Simulation summary

Compound; Case; Functional; Remark; Energy of a hydroxyl group with two neighbouring trapped electrons, referenced to the hydride (net charge -1) [eV]
H at an interstitial site in amorphous In-Sn-Zn oxide (In:Sn:Zn = 3:1:2 at. ratio); mean across sites; r2SCAN; "a learned potential made the glass; not checked against measurements; some of its traps are shallow in r2SCAN, and may ionise in a larger cell"; -0.51
H at an interstitial site in amorphous In-Ga-Sn oxide (In:Ga:Sn = 4:1:1 at. ratio); mean across sites; r2SCAN; "a learned potential made the glass; not checked against measurements; some of its traps are shallow in r2SCAN, and may ionise in a larger cell"; -0.64